compound	symmetry	case	method	remark	ΔEf [eV]
Rb4TlF5 (rubidium thallium fluoride)	I4	v_F^{×} defect (6-fold site), relative to the pure elements, supercell of 40 atoms	GGA-PBEsol	-	5.52
CaPtAs (calcium platinum arsenide)	P-6m2	v_Ca^{×} defect (site 2 of 2), relative to the pure elements, supercell of 36 atoms	r²SCAN	doubtful	4.20